With r2SCAN+rVV10, we obtain for orthorhombic Sr2OBr2 (#72) an average Bader charge of Sr of 1.57 e, an average Bader charge of O of -1.48 e and an average Bader charge of Br of -0.83 e. Calculations on monoclinic ZrSc2YAs4 (#10) with r²SCAN yield an average Bader charge of Y of 1.76 e, an average Bader charge of Sc of 1.66 e, an average Bader charge of Zr of 1.77 e and an average Bader charge of As of -1.72 e. Calculations on bcc Th with r²SCAN yield an average Bader charge of Th of 0.00 e. Calculations on orthorhombic Ag4Sr3Sb4 (#71) with r2SCAN+rVV10 yield an average Bader charge of Sr of 1.40 e, an average Bader charge of Ag of -0.21 e and an average Bader charge of Sb of -0.84 e. With r²SCAN, we obtain for monoclinic VAlO4 (#13) an average Bader charge of Al of 2.60 e, an average Bader charge of V of 2.40 e and an average Bader charge of O of -1.25 e. With r2SCAN+rVV10, we obtain for orthorhombic MnK2Po2 (#72) an average Bader charge of K of 0.78 e, an average Bader charge of Mn of 0.79 e and an average Bader charge of Po of -1.18 e. With r²SCAN, we obtain for triclinic La2CP (#1) an average Bader charge of La of 1.48 e, an average Bader charge of C of -1.19 e and an average Bader charge of P of -1.77 e. With r²SCAN, we obtain for tetragonal Al4Ir5V (#123) an average Bader charge of V of 1.29 e, an average Bader charge of Ir of -2.09 e and an average Bader charge of Al of 2.29 e. With r²SCAN, we obtain for rhombohedral Pt6Y2B (#166) an average Bader charge of Y of 1.86 e, an average Bader charge of Pt of -0.68 e and an average Bader charge of B of 0.38 e. With r²SCAN, we obtain for orthorhombic Ta2ZrN4 (#63) an average Bader charge of Zr of 2.27 e, an average Bader charge of Ta of 2.36 e and an average Bader charge of N of -1.75 e. Calculations on rhombohedral Al3PdLa2 (#166) with r²SCAN yield an average Bader charge of La of 1.14 e, an average Bader charge of Pd of -1.64 e and an average Bader charge of Al of -0.21 e. With r²SCAN, we obtain for hexagonal Pt9Sc5Ge7 (#174) an average Bader charge of Sc of 1.66 e, an average Bader charge of Pt of -1.01 e and an average Bader charge of Ge of 0.12 e. Calculations on CuAg3 (C2/m) with r²SCAN yield an average Bader charge of Cu of 0.08 e and an average Bader charge of Ag of -0.03 e. Calculations on Sc3Zr3MnTe2 (P-62m) with r²SCAN yield an average Bader charge of Sc of 1.25 e, an average Bader charge of Zr of 0.64 e, an average Bader charge of Mn of -2.07 e and an average Bader charge of Te of -1.80 e. With r²SCAN, we obtain for orthorhombic In2AgLa (#63) an average Bader charge of La of 1.51 e, an average Bader charge of Ag of -0.82 e and an average Bader charge of In of -0.34 e. With r²SCAN, we obtain for cubic ZnBi3Ba4O12 (#229) an average Bader charge of Ba of 1.61 e, an average Bader charge of Bi of 2.45 e, an average Bader charge of Zn of 1.40 e and an average Bader charge of O of -1.27 e. Calculations on Ca2AgAu (P21/m) with r²SCAN yield an average Bader charge of Ca of 1.38 e, an average Bader charge of Ag of -1.14 e and an average Bader charge of Au of -1.61 e. With r²SCAN, we obtain for cubic SnFe4Zr (#216) an average Bader charge of Zr of 1.41 e, an average Bader charge of Fe of -0.27 e and an average Bader charge of Sn of -0.33 e. With r²SCAN, we obtain for BaAgGe (Imm2) an average Bader charge of Ba of 1.22 e, an average Bader charge of Ag of -0.47 e and an average Bader charge of Ge of -0.75 e. With r²SCAN, we obtain for V6MoFe5 (Immm) an average Bader charge of V of 0.77 e, an average Bader charge of Mo of -0.80 e and an average Bader charge of Fe of -0.76 e. With r²SCAN, we obtain for monoclinic Zn4Pd4La3 (#12) an average Bader charge of La of 1.54 e, an average Bader charge of Pd of -1.09 e and an average Bader charge of Zn of -0.06 e. Calculations on monoclinic BiPt3Ba6 (#11) with r²SCAN yield an average Bader charge of Ba of 1.15 e, an average Bader charge of Pt of -1.71 e and an average Bader charge of Bi of -1.74 e. Calculations on SrPd5In7 (Imm2) with r²SCAN yield an average Bader charge of Sr of 1.37 e, an average Bader charge of Pd of -0.63 e and an average Bader charge of In of 0.26 e. Calculations on monoclinic MoZr2Ba3O9 (#12) with r2SCAN+U yield an average Bader charge of Ba of 1.58 e, an average Bader charge of Zr of 2.62 e, an average Bader charge of Mo of 2.36 e and an average Bader charge of O of -1.37 e.